Calculated properties

Task: estimate the PBEsol result for the band of the O-H stretch of OH bonded to Ru and Si (one mode per cell) at the reacting site after the step O-H* + RuCp2 → O-Ru(C5H5)* + CpH on α-cristobalite SiO₂(101) surface with 4.9 single silanol groups per nm² (slab model with a cell area of 1.6 nm²) (remark: the product may have lower forms).
Answer: average bond length for the stretching mode 0.973 Å